Calculated properties

When Ag2SnTe2S (Cmc2_1) is calculated with r2SCAN+rVV10 shifted to the HSE06 gap, the refractive index at 589 nm for light polarized along a is 3.04, the refractive index n along [010] at λ = 589 nm is 3.01 and the c-axis refractive index at 589 nm is 3.35.